{"formula": "Mg-La-Cu-Au compound MgLaCuAu", "sg": "R3m", "xc": "PBEsol", "direction-averaged ρλ [10⁻¹⁶ Ω m²]": 11.48, "ρ_0λ within the basal plane [10⁻¹⁶ Ω m²]": 9.401, "c-axis resistivity–mean free path product [10⁻¹⁶ Ω m²]": 20.56, "Poisson's ratio (Voigt–Reuss–Hill average)": 0.325, "longitudinal sound speed in the polycrystalline material [km s⁻¹]": 3.594, "transverse acoustic velocity v_T in polycrystalline form [km s⁻¹]": 1.831}
{"formula": "Ni-Cu-Al compound NiCu2Al", "sg": "I4/mmm", "xc": "PBEsol", "direction-averaged ρλ [10⁻¹⁶ Ω m²]": 7.134, "ρ_0λ within the basal plane [10⁻¹⁶ Ω m²]": 7.556, "c-axis resistivity–mean free path product [10⁻¹⁶ Ω m²]": 6.417, "Poisson's ratio (Voigt–Reuss–Hill average)": 0.348}
{"formula": "Ru2CuZn", "sg": "P4mm", "xc": "PBEsol", "direction-averaged ρλ [10⁻¹⁶ Ω m²]": 10.85, "ρ_0λ within the basal plane [10⁻¹⁶ Ω m²]": 8.271, "c-axis resistivity–mean free path product [10⁻¹⁶ Ω m²]": 28.79, "Poisson's ratio (Voigt–Reuss–Hill average)": 0.282, "longitudinal sound speed in the polycrystalline material [km s⁻¹]": 5.770, "transverse acoustic velocity v_T in polycrystalline form [km s⁻¹]": 3.180}
{"formula": "Ir-Cu-Al compound Ir2CuAl", "sg": "P4mm", "xc": "PBEsol", "direction-averaged ρλ [10⁻¹⁶ Ω m²]": 8.928, "ρ_0λ within the basal plane [10⁻¹⁶ Ω m²]": 6.420, "c-axis resistivity–mean free path product [10⁻¹⁶ Ω m²]": 40.80, "Poisson's ratio (Voigt–Reuss–Hill average)": 0.320, "longitudinal sound speed in the polycrystalline material [km s⁻¹]": 5.028, "transverse acoustic velocity v_T in polycrystalline form [km s⁻¹]": 2.586}
{"formula": "Sc2SbS", "sg": "R3m", "xc": "PBEsol", "direction-averaged ρλ [10⁻¹⁶ Ω m²]": 19.43, "ρ_0λ within the basal plane [10⁻¹⁶ Ω m²]": 15.47, "c-axis resistivity–mean free path product [10⁻¹⁶ Ω m²]": 39.85, "Poisson's ratio (Voigt–Reuss–Hill average)": 0.275, "longitudinal sound speed in the polycrystalline material [km s⁻¹]": 5.382, "transverse acoustic velocity v_T in polycrystalline form [km s⁻¹]": 2.999}
{"formula": "Ir-Cu-Al compound IrCu2Al", "sg": "I4/mmm", "xc": "PBEsol", "direction-averaged ρλ [10⁻¹⁶ Ω m²]": 8.751, "ρ_0λ within the basal plane [10⁻¹⁶ Ω m²]": 10.07, "c-axis resistivity–mean free path product [10⁻¹⁶ Ω m²]": 6.928, "Poisson's ratio (Voigt–Reuss–Hill average)": 0.376}
{"formula": "Rh3Cu2In", "sg": "P4/mmm", "xc": "r2SCAN", "direction-averaged ρλ [10⁻¹⁶ Ω m²]": 10.28, "ρ_0λ within the basal plane [10⁻¹⁶ Ω m²]": 9.629, "c-axis resistivity–mean free path product [10⁻¹⁶ Ω m²]": 11.89}
{"formula": "titanium zinc germanide (Ti2ZnGe)", "sg": "I4/mmm", "xc": "PBEsol", "direction-averaged ρλ [10⁻¹⁶ Ω m²]": 10.85, "ρ_0λ within the basal plane [10⁻¹⁶ Ω m²]": 9.606, "c-axis resistivity–mean free path product [10⁻¹⁶ Ω m²]": 14.62, "Poisson's ratio (Voigt–Reuss–Hill average)": 0.274, "longitudinal sound speed in the polycrystalline material [km s⁻¹]": 5.893, "transverse acoustic velocity v_T in polycrystalline form [km s⁻¹]": 3.290}
{"formula": "yttrium zirconium nitride (YZrN2)", "sg": "R-3m", "xc": "PBEsol", "direction-averaged ρλ [10⁻¹⁶ Ω m²]": 11.67, "ρ_0λ within the basal plane [10⁻¹⁶ Ω m²]": 12.04, "c-axis resistivity–mean free path product [10⁻¹⁶ Ω m²]": 10.99, "Poisson's ratio (Voigt–Reuss–Hill average)": 0.210, "longitudinal sound speed in the polycrystalline material [km s⁻¹]": 8.002, "transverse acoustic velocity v_T in polycrystalline form [km s⁻¹]": 4.848}
{"formula": "HfTiCu", "sg": "I4mm", "xc": "PBEsol", "direction-averaged ρλ [10⁻¹⁶ Ω m²]": 16.98, "ρ_0λ within the basal plane [10⁻¹⁶ Ω m²]": 15.05, "c-axis resistivity–mean free path product [10⁻¹⁶ Ω m²]": 22.83, "Poisson's ratio (Voigt–Reuss–Hill average)": 0.305, "longitudinal sound speed in the polycrystalline material [km s⁻¹]": 4.665, "transverse acoustic velocity v_T in polycrystalline form [km s⁻¹]": 2.472}
{"formula": "Mg-Sc-Cu compound MgScCu", "sg": "I4mm", "xc": "optPBE-vdW", "direction-averaged ρλ [10⁻¹⁶ Ω m²]": 9.936, "ρ_0λ within the basal plane [10⁻¹⁶ Ω m²]": 10.18, "c-axis resistivity–mean free path product [10⁻¹⁶ Ω m²]": 9.481, "Poisson's ratio (Voigt–Reuss–Hill average)": 0.257, "longitudinal sound speed in the polycrystalline material [km s⁻¹]": 5.196, "transverse acoustic velocity v_T in polycrystalline form [km s⁻¹]": 2.970}
{"formula": "Ag-Y-Sc compound AgY2Sc", "sg": "P4/mmm", "xc": "PBEsol", "direction-averaged ρλ [10⁻¹⁶ Ω m²]": 12.88, "ρ_0λ within the basal plane [10⁻¹⁶ Ω m²]": 10.93, "c-axis resistivity–mean free path product [10⁻¹⁶ Ω m²]": 20.02, "Poisson's ratio (Voigt–Reuss–Hill average)": 0.319, "longitudinal sound speed in the polycrystalline material [km s⁻¹]": 4.022, "transverse acoustic velocity v_T in polycrystalline form [km s⁻¹]": 2.074}
{"formula": "Au-Ag-Cu compound Au2AgCu", "sg": "P4/mmm", "xc": "PBEsol", "direction-averaged ρλ [10⁻¹⁶ Ω m²]": 8.798, "ρ_0λ within the basal plane [10⁻¹⁶ Ω m²]": 8.047, "c-axis resistivity–mean free path product [10⁻¹⁶ Ω m²]": 10.82, "Poisson's ratio (Voigt–Reuss–Hill average)": 0.399, "longitudinal sound speed in the polycrystalline material [km s⁻¹]": 3.654, "transverse acoustic velocity v_T in polycrystalline form [km s⁻¹]": 1.497}
{"formula": "La2SbTe", "sg": "R-3m", "xc": "PBEsol", "direction-averaged ρλ [10⁻¹⁶ Ω m²]": 20.77, "ρ_0λ within the basal plane [10⁻¹⁶ Ω m²]": 21.05, "c-axis resistivity–mean free path product [10⁻¹⁶ Ω m²]": 20.24, "Poisson's ratio (Voigt–Reuss–Hill average)": 0.281, "longitudinal sound speed in the polycrystalline material [km s⁻¹]": 3.893, "transverse acoustic velocity v_T in polycrystalline form [km s⁻¹]": 2.148}
{"formula": "Lu2SiSe", "sg": "R-3m", "xc": "PBEsol", "direction-averaged ρλ [10⁻¹⁶ Ω m²]": 34.51, "ρ_0λ within the basal plane [10⁻¹⁶ Ω m²]": 30.20, "Poisson's ratio (Voigt–Reuss–Hill average)": 0.246, "longitudinal sound speed in the polycrystalline material [km s⁻¹]": 3.966, "transverse acoustic velocity v_T in polycrystalline form [km s⁻¹]": 2.301, "θ_D from the mean sound velocity [K]": 271.1}
{"formula": "Mg-Sc-Ta compound MgScTa", "sg": "I4mm", "xc": "PBEsol", "direction-averaged ρλ [10⁻¹⁶ Ω m²]": 22.26, "ρ_0λ within the basal plane [10⁻¹⁶ Ω m²]": 17.26, "c-axis resistivity–mean free path product [10⁻¹⁶ Ω m²]": 52.94, "Poisson's ratio (Voigt–Reuss–Hill average)": 0.309, "longitudinal sound speed in the polycrystalline material [km s⁻¹]": 4.213, "transverse acoustic velocity v_T in polycrystalline form [km s⁻¹]": 2.214}
{"formula": "Ca-Sc compound CaSc3", "sg": "P-6m2", "xc": "PBEsol", "direction-averaged ρλ [10⁻¹⁶ Ω m²]": 21.09, "ρ_0λ within the basal plane [10⁻¹⁶ Ω m²]": 20.73, "c-axis resistivity–mean free path product [10⁻¹⁶ Ω m²]": 21.83, "Poisson's ratio (Voigt–Reuss–Hill average)": 0.284, "longitudinal sound speed in the polycrystalline material [km s⁻¹]": 5.015, "transverse acoustic velocity v_T in polycrystalline form [km s⁻¹]": 2.753}
{"formula": "Ag-Cu-Sn compound AgCu2Sn", "sg": "I-4m2", "xc": "PBEsol", "direction-averaged ρλ [10⁻¹⁶ Ω m²]": 10.05, "ρ_0λ within the basal plane [10⁻¹⁶ Ω m²]": 9.736, "c-axis resistivity–mean free path product [10⁻¹⁶ Ω m²]": 10.73, "Poisson's ratio (Voigt–Reuss–Hill average)": 0.415}
{"formula": "CaScS2", "sg": "P4/mmm", "xc": "PBEsol", "direction-averaged ρλ [10⁻¹⁶ Ω m²]": 15.87, "ρ_0λ within the basal plane [10⁻¹⁶ Ω m²]": 15.55, "c-axis resistivity–mean free path product [10⁻¹⁶ Ω m²]": 16.55, "Poisson's ratio (Voigt–Reuss–Hill average)": 0.221, "longitudinal sound speed in the polycrystalline material [km s⁻¹]": 7.007, "transverse acoustic velocity v_T in polycrystalline form [km s⁻¹]": 4.193}
{"formula": "W-Ni-Al compound WNi2Al", "sg": "P4/mmm", "xc": "PBEsol", "direction-averaged ρλ [10⁻¹⁶ Ω m²]": 6.593, "ρ_0λ within the basal plane [10⁻¹⁶ Ω m²]": 5.658, "c-axis resistivity–mean free path product [10⁻¹⁶ Ω m²]": 9.845, "Poisson's ratio (Voigt–Reuss–Hill average)": 0.312, "longitudinal sound speed in the polycrystalline material [km s⁻¹]": 5.610, "transverse acoustic velocity v_T in polycrystalline form [km s⁻¹]": 2.930}
{"formula": "barium zinc silicide (Ba2ZnSi)", "sg": "R3m", "xc": "PBEsol", "direction-averaged ρλ [10⁻¹⁶ Ω m²]": 30.08, "ρ_0λ within the basal plane [10⁻¹⁶ Ω m²]": 27.12, "c-axis resistivity–mean free path product [10⁻¹⁶ Ω m²]": 38.51, "Poisson's ratio (Voigt–Reuss–Hill average)": 0.289}
{"formula": "lanthanum yttrium hydride (LaYH4)", "sg": "P4/mmm", "case": "superlattice with a 1 + 1 repeat", "xc": "PBEsol", "direction-averaged ρλ [10⁻¹⁶ Ω m²]": 16.83, "ρ_0λ within the basal plane [10⁻¹⁶ Ω m²]": 16.66, "c-axis resistivity–mean free path product [10⁻¹⁶ Ω m²]": 17.18, "Poisson's ratio (Voigt–Reuss–Hill average)": 0.257, "longitudinal sound speed in the polycrystalline material [km s⁻¹]": 5.209, "transverse acoustic velocity v_T in polycrystalline form [km s⁻¹]": 2.979}
{"formula": "yttrium titanium phosphide (YTiP2)", "sg": "R-3m", "xc": "PBEsol", "direction-averaged ρλ [10⁻¹⁶ Ω m²]": 13.79, "ρ_0λ within the basal plane [10⁻¹⁶ Ω m²]": 14.94, "c-axis resistivity–mean free path product [10⁻¹⁶ Ω m²]": 11.94, "Poisson's ratio (Voigt–Reuss–Hill average)": 0.245, "longitudinal sound speed in the polycrystalline material [km s⁻¹]": 6.823, "transverse acoustic velocity v_T in polycrystalline form [km s⁻¹]": 3.966}
{"formula": "Ta-Pt-Al compound TaPtAl", "sg": "I4mm", "xc": "PBEsol", "direction-averaged ρλ [10⁻¹⁶ Ω m²]": 20.45, "ρ_0λ within the basal plane [10⁻¹⁶ Ω m²]": 17.61, "c-axis resistivity–mean free path product [10⁻¹⁶ Ω m²]": 30.21, "Poisson's ratio (Voigt–Reuss–Hill average)": 0.314, "longitudinal sound speed in the polycrystalline material [km s⁻¹]": 4.768, "transverse acoustic velocity v_T in polycrystalline form [km s⁻¹]": 2.483}